a (001)-oriented PdTe₅ surface (P2/m) was studied in r2SCAN meta-GGA, where its specific surface energy equals 0.11 J m-2.